Computed values

## CrNaRb$_2$F$_6$ in Fm$\bar{3}$m
PBE+U results
lattice parameter a: 8.592 angstrom
experiment: a = 8.418 Å (cubic elpasolite)

## ordered Ge$_{0.125}$Si$_{0.875}$ in R3m, -1.5% (0001) biaxial strain
Tersoff (force field) results
E(ε) − E(0): 6.146 meV atom⁻¹
⟨σ$_∥$⟩ (tension positive): -3.280 GPa

## ordered Mg$_{0.5}$Zn$_{0.5}$O in P3m1
GGA-PBE results
static ε$_r$: 7.9

## Sb2Se2Te, sheet, +2.25% biaxial strain in its plane
r²SCAN results
hole eff. mass (directional harmonic avg.): 0.520 m_0

## TiSi$_2$C$_2$Sn in P3m1
GGA-PBEsol results
remark: doubtful
spin polarization P close to the Fermi level: 35.96 %

## zirconium(IV) selenide, two-dimensional structure
HSE06@PBE results
computed minimum direct energy gap: 2.072 eV

## ScY in P$\bar{6}$m2, -2.4% (0001) biaxial strain
GGA-PBEsol results
density of electronic states g(E) within roughly 0.2 eV on either side of the Fermi level: 2.026 states/eV per atom
average Fermi velocity: 2.172 10⁵ m/s
E(ε) − E(0): 10.94 meV atom⁻¹
⟨σ$_∥$⟩ (tension positive): -2.546 GPa

## Ga3P2As in I-4m2, on the lattice of In3P2As
PBE0 results
computed minimum direct energy gap: 0.897 eV